## OH-terminated amorphous InGaZnO4 (6.9 OH nm⁻²), surface Zn atom (bonded to 4 O; 1.9 Å below the adsorbate-free surface's top heavy atom) beside reacted TaCl5 (split into Cl4Ta (on In and O) and Cl (on Ga)), adsorbate coverage of 0.86 per nm²
r²SCAN+rVV10 results
remark: one small patch, and a learned potential made the glass; the surface is metastable, as it has a lower form; other products may be lower
shortest bond length Zn-O: 1.90 Å
longest bond length Zn-O: 2.14 Å

## hydroxylated wurtzite ZnO(0001), with 5.6 bridging OH per nm², surface Zn atom (bonded to 4 O; 1.3 Å below the adsorbate-free surface's top heavy atom; one of 2 alike) beside reacted acetylacetone (enol) (split into C5H7O2 (on Zn) and H (on O)), coverage 0.92 per nm²
r²SCAN+rVV10 results
remark: the slab has an unscreened polarization field; other products may be lower
shortest bond length Zn-O: 1.94 Å
longest bond length Zn-O: 2.09 Å